* Al3Ga2In3As8 in Cm, neutral antisite Al on the In sublattice (Al_In) (site 2 of 3), 48 atoms per supercell, pure elements as reference: DFT-r2SCAN formation enthalpy -0.64 eV
* PtIrGe4(110) surface in I4_1/amd, 8.4 Å thick layer: DFT-r2SCAN mean NN distance 2.518 Å, slab thickness between the outermost nuclei 6.503 Å, separation of the closest pair of atoms 2.442 Å
* Ga2V3TaC2 in P3m1: TM (remark: doubtful: it includes the strain energy of another functional's geometry) formation enthalpy -0.60 eV/atom
* AuLaO(101) surface in P4/nmm, 3.5 Å thick layer: AM05 (remark: doubtful: it includes the strain energy of another functional's geometry) surface formation energy 0.78 J m-2
* Pd2PuSi2(100) surface in I4/mmm, 4.0 Å thick layer: MACE-MPA-0 (machine-learned potential) (remark: not the ground state) surface formation energy 1.31 J m-2
* RuB in P-6m2: DFT-r2SCAN density of states within about 0.4 eV of the Fermi energy 0.282 states/eV per atom
* ordered In0.5Ga0.5S in C2/m: HSE06+D3(BJ) computed energy band gap 2.07 eV
* Ni4Pt2Co(11-20) surface in R3m, 5.2 Å thick layer: DFT-r2SCAN total magnetic moment per atom 0.88 μ_B/atom